DFT results

bare monoclinic HfO2(-111), one impact of a neutral 25 eV Cl atom, incident along the normal, on a line that passes 0.80 Å from O 1.2 Å below the top and 1.59 Å from Hf 1.2 Å below the top, slab at 0 K | r²SCAN molecular dynamics (remark: not checked against measurements; one trajectory, not a mean) | relaxed depth of the Cl that stays (below the host's highest atom, negative above it) -0.300 Å | number of the slab's bonds left broken (between the atoms that remain, after relaxing) 3 | number of new bonds in the slab (between the atoms that remain, after relaxing) 2